Calculated properties

Task: estimate the RPBE//r2SCAN+rVV10 result for the reaction N(g) → N(surface) on N adsorbed on clean Rh(111), coverage 8.0 nm⁻² (0.75 nm² supercell) (remark: r2SCAN+rVV10 missed its lab check; r2SCAN+rVV10's magnetism here may be an artefact).
Answer: integral reaction energy at this coverage, averaged from zero coverage -4.62 eV